Computed values

According to r2SCAN-D4//ωB97X-D3(BJ), the vapor-phase ligand metathesis of HfCl4 with Al(C2H5)3 giving Hf(C2H5)Cl3 and Al(C2H5)2Cl (remark: not checked against measurements) has a ΔH_r(T = 298 K) of 7.3 kJ mol⁻¹.

According to PBE0-D3(BJ)//ωB97X-D3(BJ), the gas-phase reaction CoCp(CO)2 + C6H5OH → Co(OC6H5)(CO)2 + CpH (second reactant: a molecular model of a phenolic hydroxyl; surface modeled: an oxidised carbon mask, or a resist) (remark: not checked against measurements; a ground state's spin is unsure) has a ΔH_r(T = 298 K) of 120.1 kJ mol⁻¹.

According to r2SCAN+rVV10//PBE0-D3(BJ), the gas-phase reaction SiBr3N(CH3)2 → SiBr2N(CH3)2 + Br (remark: not checked against measurements) has a ΔH_r(T = 298 K) of 365.0 kJ mol⁻¹.

At the r2SCAN+rVV10//PBE0-D3(BJ) level, the gas-phase reaction CH3C(CH3)NC(CH3)O → CH3C(CH3)NCO + CH3 shows a ΔH_r(T = 298 K) of 266.1 kJ mol⁻¹.

According to PBE0-D3(BJ), the gas-phase reaction B(iPr)Cl2 → BHCl2 + propene (remark: not checked against measurements) has a 298 K reaction enthalpy of 140.7 kJ mol⁻¹ and an entropy of reaction at 298 K and 1 bar of 160 J/(mol K).

According to RPBE//PBE0-D3(BJ), the gas-phase reaction Rh(EtCp)(cod) → Rh(EtCp) + cod (cod: 1,5-cyclooctadiene) (remark: not checked against measurements) has a ΔH_r(T = 298 K) of 292.4 kJ mol⁻¹.

According to CCSD(T)//ωB97X-D3(BJ), the formation of Rh(NH2)2Cl(CO) from RhCl(CO) and N2H4 by gas-phase oxidative addition (remark: the same calculation in ωB97M-V missed its lab check on transition metals' reaction enthalpies) has a ΔH_r(T = 298 K) of -209.1 kJ mol⁻¹.

According to ωB97M-V//PBE0-D3(BJ), the gas-phase reaction BH2Br → BH2 + Br (remark: not checked against measurements) has a ΔH_r(T = 298 K) of 442.8 kJ mol⁻¹.

At the r2SCAN-D4//ωB97X-D3(BJ) level, the gas-phase reaction WCl5 + Si(OH)2(OSiH3)2 → W(OSi(OH)(OSiH3)2)Cl4 + HCl (second reactant: a molecular model of a geminal silanol; surface modeled: silica) (remark: not checked against measurements; strong spin-orbit coupling is left out) shows a ΔH_r(T = 298 K) of -45.9 kJ mol⁻¹.

At the PBE0-D3(BJ) level, the gas-phase reaction Ag(NEt2) → AgH + EtN=CHMe (remark: not checked against measurements) shows a 298 K reaction enthalpy of 35.9 kJ mol⁻¹ and an entropy of reaction at 298 K and 1 bar of 155 J/(mol K).

At the r2SCAN-D4//ωB97X-D3(BJ) level, the gas-phase protolysis TiI4 + CH3OH → Ti(CH3O)I3 + HI (remark: the same calculation in ωB97M-V missed its lab check on transition metals' reaction enthalpies) shows a ΔH_r(T = 298 K) of -29.1 kJ mol⁻¹.

At the CCSD(T)//ωB97X-D3(BJ) level, the gas-phase reaction between TiCl3 and atomic H yielding TiCl2 and HCl by abstraction (remark: the same calculation in ωB97M-V missed its lab check on transition metals' reaction enthalpies) shows a ΔH_r(T = 298 K) of 7.0 kJ mol⁻¹.

At the ωB97M-V//PBE0-D3(BJ) level, the gas-phase reaction GaMe2Et → GaHMe2 + C2H4 (remark: not checked against measurements) shows a 298 K reaction enthalpy of 110.5 kJ mol⁻¹, a Gibbs free energy of reaction at 298 K and 1 bar of 69 kJ mol⁻¹, a Gibbs free energy of reaction at 500 K and 1 bar of 39 kJ mol⁻¹ and a Gibbs free energy of reaction at 700 K and 1 bar of 10 kJ mol⁻¹.

According to PBE0-D3(BJ), the gas-phase reaction Si2H6 + NH3 → SiH2(SiH3)(NH2) + H2 has a 298 K reaction enthalpy of -21.6 kJ mol⁻¹ and an entropy of reaction at 298 K and 1 bar of -5 J/(mol K).

At the ωB97M(2)//PBE0-D3(BJ) level, the gas-phase reaction MoOCl4 + NH3 → MoOCl3(NH2) + HCl (remark: not checked against measurements) shows a 298 K reaction enthalpy of 18.9 kJ mol⁻¹.

At the CCSD(T)//PBE0-D3(BJ) level, the gas-phase reaction Si3H8 + NH3 → SiH(SiH3)2(NH2) + H2 shows a 298 K reaction enthalpy of -21.8 kJ mol⁻¹.

According to ωB97M-V//ωB97X-D3(BJ), the gas-phase oxidative addition NiCl2 + Si2H6 → Ni(SiH3)2Cl2 (remark: this method missed its lab check on transition metals' reaction enthalpies) has a ΔH_r(T = 298 K) of -19.7 kJ mol⁻¹, a molar Gibbs energy change on reaction at 100 °C and a pressure of 1 bar of 35.5 kJ mol⁻¹, a molar Gibbs energy change on reaction at 200 °C and a pressure of 1 bar of 50.4 kJ mol⁻¹, a molar Gibbs energy change on reaction at 300 °C and a pressure of 1 bar of 65.1 kJ mol⁻¹ and a molar Gibbs energy change on reaction at 400 °C and a pressure of 1 bar of 79.6 kJ mol⁻¹.

At the RPBE//PBE0-D3(BJ) level, the gas-phase reaction Nb(CH3O)5 → Nb(CH3O)3(HCHO) + CH3OH (remark: not checked against measurements) shows a ΔH_r(T = 298 K) of 111.7 kJ mol⁻¹.

At the ωB97M-V//ωB97X-D3(BJ) level, the gas-phase reaction Rh(CH2CHCH2)(CO)2 + CH3OH → Rh(CH3O)(CO)2 + CH3CHCH2 (remark: this method missed its lab check on transition metals' reaction enthalpies) shows a ΔH_r(T = 298 K) of 110.1 kJ mol⁻¹, a molar Gibbs energy change on reaction at 100 °C and a pressure of 1 bar of 96.6 kJ mol⁻¹, a molar Gibbs energy change on reaction at 200 °C and a pressure of 1 bar of 93.4 kJ mol⁻¹, a molar Gibbs energy change on reaction at 300 °C and a pressure of 1 bar of 90.3 kJ mol⁻¹ and a molar Gibbs energy change on reaction at 400 °C and a pressure of 1 bar of 87.3 kJ mol⁻¹.

According to ωB97M-V//PBE0-D3(BJ), the gas-phase reaction AlMe2(OiPr) + H2O → AlMe2(OH) + iPrOH (remark: not checked against measurements) has a 298 K reaction enthalpy of 0.9 kJ mol⁻¹, a Gibbs free energy of reaction at 298 K and 1 bar of -7 kJ mol⁻¹, a Gibbs free energy of reaction at 500 K and 1 bar of -15 kJ mol⁻¹ and a Gibbs free energy of reaction at 700 K and 1 bar of -24 kJ mol⁻¹.

At the CCSD(T)//PBE0-D3(BJ) level, the gas-phase reaction PH2(OtBu) → PH2(OH) + Me2C=CH2 (remark: not checked against measurements) shows a 298 K reaction enthalpy of 66.1 kJ mol⁻¹.

According to PBE0-D3(BJ)//ωB97X-D3(BJ), the gas-phase reaction Ru(tmm)(CO)2 + Si(OOH)(OSiH3)3 → RuH(OOSi(OSiH3)3)(tmm)(CO)2 (second reactant: a molecular model of a hydroperoxide; surface modeled: silica; tmm: trimethylenemethane) (remark: not checked against measurements; the pair has a much lower bound form, so the molecule may stay on the site instead; a species has a lower, rearranged form) has a ΔH_r(T = 298 K) of 14.2 kJ mol⁻¹.

At the PW6B95-D3(BJ)//ωB97X-D3(BJ) level, the gas-phase abstraction Ru(CH2CHCHCH2)(PhEt) + Cl → Ru(cyclo[C(CH2CH2)CHCHCHCHCH])(CH2CHCHCH2) + HCl (PhEt: ethylbenzene) (remark: the same calculation in ωB97M-V missed its lab check on transition metals' reaction enthalpies) shows a ΔH_r(T = 298 K) of -10.3 kJ mol⁻¹.

According to PW6B95-D3(BJ)//ωB97X-D3(BJ), the gas-phase ligand exchange WF6 + AlI3 → WF5I + AlFI2 (remark: not checked against measurements) has a ΔH_r(T = 298 K) of 21.6 kJ mol⁻¹.